DFT results

According to r2SCAN+D4, orthorhombic ZrPI [Pmmn, No. 59] has an electron band mass of 0.76 m_0. At the DFT (r2SCAN) level, cubic NbBiBa<sub>2</sub>O<sub>6</sub> [Fm-3m, No. 225] shows an electron band mass of 2.37 m_0. At the DFT (r2SCAN) level, CsRbAsP2 [Fmmm] shows an electron band mass of 0.97 m_0. At the r2SCAN+rVV10 level, ZnIn2Te4 [I-4] shows an electron band mass of 0.16 m_0. According to DFT (r2SCAN), CsBiO2 [C2/c] has an electron band mass of 1.06 m_0. According to r2SCAN+D4, molybdenite (MoS<sub>2</sub>) [P6<sub>3</sub>/mmc, No. 194] has an electron band mass of 0.70 m_0. Measurements on MoS2 (P63/mmc) find an electron mass of 0.85 m_e (approximate, electron-doped surface layer, density of order 1e13 cm-2, ARPES). According to DFT (r2SCAN), YZn3N3 [P63/m] has an electron band mass of 0.26 m_0. At the r2SCAN+rVV10 level, orthorhombic Al<sub>2</sub>CuKSe<sub>4</sub> [Ama2, No. 40] shows an electron band mass of 0.26 m_0. According to r2SCAN+rVV10, orthorhombic Ac<sub>2</sub>O<sub>2</sub>Te [Amm2, No. 38] has an electron band mass of 1.44 m_0. At the r2SCAN+D4 level, příbramite (CuSbSe2) [Pnma] shows an electron band mass of 0.33 m_0. At the DFT (r2SCAN) level, trigonal Al<sub>2</sub>CaC<sub>2</sub> [P-3m1, No. 164] shows an electron band mass of 0.40 m_0. At the r2SCAN+rVV10 level, rhombohedral Sn<sub>2</sub>K<sub>2</sub>O<sub>3</sub> shows an electron band mass of 0.46 m_0. At the DFT (r2SCAN) level, orthorhombic Sn<sub>2</sub>CdCaO<sub>6</sub> [Imm2, No. 44] shows an electron band mass of 0.27 m_0. According to DFT (r2SCAN), tetragonal BaCN<sub>2</sub> [I4/mcm, No. 140] has an electron band mass of 0.69 m_0. At the r2SCAN+rVV10 level, CaGeTe2 [R-3m] shows an electron band mass of 0.35 m_0. According to DFT (r2SCAN), delafossite ScAgO<sub>2</sub> [R-3m, No. 166] has an electron band mass of 0.63 m_0. At the DFT (r2SCAN) level, Aurivillius-phase Ta<sub>2</sub>Bi<sub>2</sub>SrO<sub>9</sub> [Cmc2<sub>1</sub>, No. 36] shows an electron band mass of 0.56 m_0. At the r2SCAN+rVV10 level, tetragonal SnBaLi<sub>2</sub>S<sub>4</sub> [I-42m, No. 121] shows an electron band mass of 0.63 m_0. According to r2SCAN+rVV10, cubic ScKCs<sub>2</sub>I<sub>6</sub> [Fm-3m, No. 225] has an electron band mass of 2.54 m_0. According to r2SCAN+D4, SbSeBr [Pnma] has an electron band mass of 0.39 m_0. At the DFT (r2SCAN) level, AlSe [P63/mmc] shows an electron band mass of 0.63 m_0. At the DFT (r2SCAN) level, CsAgPdCl6 [F-43m] shows an electron band mass of 0.37 m_0. At the DFT (r2SCAN) level, CaMnZnP2 [P2/m] shows an electron band mass of 0.64 m_0. According to DFT (r2SCAN), orthorhombic TaBiSr<sub>2</sub>O<sub>6</sub> [Cmc2<sub>1</sub>, No. 36] has an electron band mass of 0.86 m_0. According to DFT (r2SCAN), Li4Sr3Si2N6 [C2/m] has an electron band mass of 0.75 m_0. At the r2SCAN+rVV10 level, orthorhombic Ag<sub>2</sub>S [Cmcm, No. 63] shows an electron band mass of 0.28 m_0. Experiment gives Ag2S (β) an electron mass of 0.23 m_e. At the DFT (r2SCAN) level, half-Heusler FeTaSb shows an electron band mass of 0.38 m_0. At the DFT (r2SCAN) level, orthorhombic CdCs<sub>2</sub>O<sub>2</sub> [Ibam, No. 72] shows an electron band mass of 0.37 m_0. At the r2SCAN+rVV10 level, rhombohedral SnK<sub>2</sub>GeSb<sub>2</sub> [R3m, No. 160] shows an electron band mass of 0.12 m_0. According to r2SCAN+rVV10, ScSeBr [Pmmn] has an electron band mass of 1.39 m_0. At the r2SCAN+rVV10 level, trigonal ThMgN<sub>2</sub> [P3m1, No. 156] shows an electron band mass of 1.11 m_0. At the r2SCAN+rVV10 level, rhombohedral Ba<sub>2</sub>AsI [R-3m, No. 166] shows an electron band mass of 0.44 m_0.